Task: estimate the transition-state theory on rev-vdW-DF2//r²SCAN+rVV10 (no better than guessing on published processes) result for the initial uptake of bis(cyclopentadienyl)dihydridomolybdenum with no inhibitor on bare Mo(110) vs. a-TiO2 (4.1 OH/nm²) (10 Pa precursor partial pressure) (remark: this method missed its lab check on sticking probabilities; first steps on ideal surfaces, not a film's selectivity; one patch of a glass that a learned potential made; this approach missed its lab check on selectivity; uptake on Mo(110) may be too high).
Answer: log10 uptake rate on Mo(110) minus log10 uptake rate on TiO2 at 150 °C 6.1, log10 uptake rate on Mo(110) minus log10 uptake rate on TiO2 at 250 °C 5.7 and log10 uptake rate on Mo(110) minus log10 uptake rate on TiO2 at 350 °C 5.3